crystal  space group  case  method  remark  result
bismuth ruthenium iron oxide (BiRuFe2O6)  R3  -  SevenNet-l3i5 (machine-learned potential)  without LO-TO splitting  ω_max(Γ) 546 1/cm
Sn2CGe  R3m  +2% uniaxial strain along [1-100], other dimensions held  MACE-MPA-0 (machine-learned potential)  -  strain energy per atom 2.770 meV/atom; stress along the uniaxial loading direction (positive for tension) 1.965 GPa
cubic barium chloride  -  ε_[001] = +1.5%, uniaxial  WC  doubtful  effective mass of electrons 0.94 m_e
NaCuClI  P4/mmm  -  PBEsol  -  average volume per atom 23.1 Å^3/atom